Computed values

formula  system  functional  remark  molecular adsorption energy (negative if bound) [eV]
amorphous Si<sub>3</sub>N<sub>4</sub> with 4.3 NH<sub>2</sub> and 4.3 NH per 100 Å² of surface  MoO2Cl2 adsorbed on a full inhibitor layer of 2,2,6,6-tetramethyl-3,5-heptanedione (enol) (bound by Hthd + NH2* → C11H19O2* + NH3; 1.7 per nm²), 1.16 nm² cell  rev-vdW-DF2//r2SCAN+rVV10  not checked against measurements; one patch of a glass that a learned potential made; the slab has a lower form  -0.35